Computed values

r2SCAN gives L10 FeNi [P4/mmm] a linear thermal expansion coefficient α_a at room temperature of 21.0 ppm/°C, an α_b (300 K) of 21.0 ppm/°C and an α_c(300 K) of -2.9 ppm/°C.